YNaBr4(111) surface (#13) was studied in r²SCAN, where its surface formation energy equals 0.17 J m⁻². Within GGA-PBEsol, Re5WSc3(10-11) surface (#166) is found to have a surface formation energy of 2.82 J m⁻². Within r²SCAN, NbCsTe2(10-10) surface (#194) is found to have a surface formation energy of 0.22 J m⁻². Within r2SCAN+rVV10, Hf3TiGe7TcF32(201) surface (#8) (remark: may be polar) is found to have a surface formation energy of 0.17 J m⁻². Within r2SCAN+rVV10, AlMg2BaSb3(13-1) surface (#12) is found to have a surface formation energy of 0.49 J m⁻². PbCa3O(11-21) surface (#194) was studied in r²SCAN, where its surface formation energy equals 0.91 J m⁻². Within r²SCAN, KC2PO4N4H6(111) surface (#43) is found to have a surface formation energy of 0.30 J m⁻². Within r2SCAN+rVV10, ordered Hg0.25Zn0.75Te(001) surface (#121) is found to have a surface formation energy of 0.44 J m⁻². Within r²SCAN, BiAg3Cl6(0001) surface (#148) is found to have a surface formation energy of 0.08 J m⁻². TaMg2La2Sr2SbO12(10-14) surface (#146) was studied in r²SCAN (remark: may be polar), where its surface formation energy equals 1.45 J m⁻². Within r²SCAN, the (102) surface of Mn5GaB2 (I4/mcm) is found to have a surface formation energy of 1.90 J m⁻². Within r²SCAN, the (111) surface of Ca2AuSb (Fm-3m) is found to have a surface formation energy of 0.56 J m⁻². ordered CsSn0.5Ge0.5Br3(0001) surface (#146) was studied in r2SCAN+rVV10, where its surface formation energy equals 0.26 J m⁻². Within r²SCAN, VCu2O4(101) surface (#141) is found to have a surface formation energy of 0.80 J m⁻². Within r²SCAN, the (116) surface of Sc2TiAl6 (I41/amd) is found to have a surface formation energy of 1.51 J m⁻². The (20-21) surface of Ac3Mg3Ni2Zn (P-62m) (no spin) was studied in GGA-PBEsol, where its surface formation energy equals 0.92 J m⁻².